Computed values

GeO (space group Cmce) by SCAN => calculated energy band gap 2.11 eV
Rb2YCuCl6 (space group Fm-3m, cubic) by r²SCAN => calculated energy band gap 2.89 eV
W4PBr (space group P4mm) by PBE => calculated energy band gap 0.00 eV
CoCl2, nanosheet, in-plane uniaxial ε = +2%, ⊥ shortest lattice translation by r²SCAN => calculated energy band gap 1.58 eV
HfFe2AlSb (space group P4mm) by PBE => calculated energy band gap 0.00 eV
ordered Ge0.2Si0.8 (space group Imma, orthorhombic) by r²SCAN => calculated energy band gap 0.69 eV; vs expt.: Ge0.2Si0.8 (alloy, amorphous): optical gap 1.62 eV (film, hydrogenated (a-Si1-xGex:H), glow discharge)
FeCo3 (space group Pmm2, orthorhombic), -3% (010) biaxial strain by LDA => calculated energy band gap 0.00 eV
ScInSe2Te (space group R3m, rhombohedral) by B3LYP => calculated energy band gap 1.20 eV
CoNi3Si8 (space group Cmmm), +3% uniaxial strain along [001], other dimensions held by vdW-DF => calculated energy band gap 0.00 eV
RuIr2 (space group Amm2, orthorhombic) by MS2 => calculated energy band gap 0.00 eV
ordered Sn0.125Ge0.875S0.25Se0.75 (space group Pm, monoclinic), -0.8% (001) biaxial strain by PBE0@PBE => calculated energy band gap 1.44 eV
ordered Sr0.5Ca0.5HfO3 (space group P4/mmm, tetragonal) by PBEsol => calculated energy band gap 3.69 eV
wurtzite AlAs, +3% biaxial strain in (0001), no Poisson relaxation by PBE0 => calculated energy band gap 2.72 eV; vs expt.: unstrained AlAs (F-43m): band gap 2.16 eV (approximate)
Mg3Zn4O7 (space group Cm, monoclinic), Cm site ordering, fraction of unlike pairs = 52% by PBE0@PBE => calculated energy band gap 4.19 eV
Ga5InN6 (space group P2/m, monoclinic), in the Sc5InN6 lattice by WC (remark: doubtful: so small a gap may close between the k-points) => calculated energy band gap 0.07 eV
AlSb (space group F-43m), +0.8% biaxial strain in the (001) plane by PBE => calculated energy band gap 1.12 eV; vs expt.: unstrained AlSb (zincblende, F-43m): band gap 1.6 eV (0 K)